{"formula": "HfLi3AuHg", "sg": "P3m1, No. 156", "xc": "r²SCAN", "density of electronic states g(E) within roughly 0.4 eV on either side of the Fermi level [states/eV per atom]": 0.501, "highest Γ-point phonon frequency of the simulation cell [cm⁻¹]": 361.8}
{"formula": "MgHfNiZn", "sg": "F-43m", "case": "(110) surface, 6.7 Å film", "xc": "HISS+SOC", "calculated bandgap energy [eV]": 0.00}
{"formula": "InTeS2(11-20) slab", "sg": "R-3m, No. 166", "case": "13.2 Å film", "xc": "BLYP", "remark": "doubtful: it includes the strain energy of another functional's geometry", "surface energy [J m-2]": 0.14}
{"formula": "Pt2Cu(001) slab", "sg": "Pnma, No. 62", "case": "16.2 Å film", "xc": "PBEsol", "surface energy [J m-2]": 1.96}